Computed values

When Br migration by the interstitial mechanism in Ta2N (P-31m) (in the fastest direction, within the (001) plane, under 1 bar of Br2, as if the solution stayed dilute and no compound formed) is calculated with PBEsol + harmonic transition-state theory on rescaled r2SCAN geometries and vibrations (remark: not checked against measurements; the lowest interstitial has a host atom off its site, which may take a high barrier to reach; in the undisturbed crystal it would dissolve less, bind to vacancies more strongly and perhaps move faster; the small cell strains the interstitial, raising its energy; the small cell strains the saddle, raising its energy; reaching this path from the most stable site may cost more), the log10 of the permeability in atoms/(m s) (100 °C) is -89.8, the log10 of the permeability in atoms/(m s) (400 °C) is -42.5 and the log10 of the permeability in atoms/(m s) (800 °C) is -20.5.